Computed values

| crystal | space group | theory | heat of formation [eV per atom] | experiment |
|---|---|---|---|---|
| GaHg5P2O | P-1 | r2SCAN+rVV10 | -0.4 | - |
| magnesium beryllium selenide MgBeSe2 | P4/nmm | r2SCAN+rVV10 | -0.9 | - |
| zirconium oxide ZrO2 | C2/m | r2SCAN | -3.6 | ZrO2 (monoclinic, P21/c): formation enthalpy = -1100.6 kJ/mol (298 K) |
| La5Al12 | I-4m2 | r2SCAN | -0.5 | - |
| magnesium ruthenium oxide Mg3RuO5 | Cm | r2SCAN | -2.3 | - |
| thallium molybdenum oxide Tl2MoO6 | P-1 | r2SCAN | -1.4 | - |
| NiGaTe | R-3m | r2SCAN+rVV10 | -0.3 | - |
| rhodium zinc antimonide RhZn3Sb3 | P-31m | r2SCAN+rVV10 | 0.0 | - |
| ZrNbMn4 intermetallic | R3m | r2SCAN | -0.1 | - |
| tin tungsten oxide SnWO5 | P-1 | r2SCAN+rVV10 | -2.1 | - |
| TiMo2In intermetallic | F-43m | r2SCAN | 0.0 | - |
| titanium molybdenum nitride Ti3MoN5 | P-1 | r2SCAN | -1.4 | - |
| P4S10 | P-1 | r2SCAN+rVV10 | -0.2 | formation enthalpy = -364 kJ/mol (298 K) |
| Au2Bi2YEuCeSrO12 | P1 | r2SCAN | -2.1 | - |
| Mg6Co5Zn intermetallic | Imma | PBEsol | 0.0 | - |
| Au2O3Se3S | P21/m | r2SCAN+rVV10 | -0.6 | - |